DFT results

| formula | space group | case | theory | remark | result |
|---|---|---|---|---|---|
| trigonal yttrium oxide fluoride | - | Ni on the Y site (Ni_Y) | r²SCAN | this charge state isn't settled | Bader charge of the Ni atom (defect charge +3) 1.61 e |
| ordered AlSb₀.₁₂₅As₀.₈₇₅ | F4̄3m, cubic | Ni on the Al site (Ni_Al), ordered alloy, 16e site, 3 As + 1 Sb neighbours at a mean 2.49 Å | r²SCAN | - | Bader charge of the Ni atom (defect charge -1) 0.30 e |
| Ni on W's site beside an adatom of H in free-standing monolayer 2H-WS2 | - | - | HSE | such sites, shapes and spins missed their lab check | Bader charge of the Ni atom (charge 0) 0.62 e; distance from the H atom to its nearest neighbour, S (charge 0) 1.35 Å; height of the H atom above the sheet's outer atomic plane (charge 0) 1.11 Å; Bader charge of the H atom (charge 0) 0.01 e; distance from the Ni atom to its nearest neighbour, S (charge -1) 2.20 Å; Bader charge of the Ni atom (charge -1) 0.53 e |